First-principles data

## (2×2)-O_hcp/Ru(0001) at θ_O = 0.25, surface Ru atom (bonded to 9 Ru, and to Cl of the adsorbate; 1.2 Å below the adsorbate-free surface's top heavy atom; one of 2 alike) beside reacted SiMe3Cl (split into C3H9Si (on O) and Cl (on Ru)), adsorbate coverage of 0.99 per nm²
PBEsol ΔSCF on r²SCAN+rVV10 geometries results
remark: its lab check passed, but had no case like this; other products may be lower
core-level Ru 3d5/2 binding energy (from the Fermi level, calibrated to one measured line): 279.68 eV
core-level Ru 3d5/2 binding-energy shift (relative to the substrate's own line): -0.31 eV

## clean (110)-oriented RuAl surface, surface Ru atom (bonded to H, 6 Al and 4 Ru, and to C and Zn of the adsorbate; 0.2 Å above the adsorbate-free surface's top heavy atom; one of 2 alike) beside intact adsorbed ZnEt2, adsorbate coverage of 1.00 per nm²
RPBE ΔSCF on r²SCAN+rVV10 geometries results
remark: its lab check passed, but had no case like this; its calibration, in a metal, may not carry over; at best metastable, as a reacted form is lower
core-level Ru 3d5/2 binding energy (from the Fermi level, calibrated to one measured line): 278.97 eV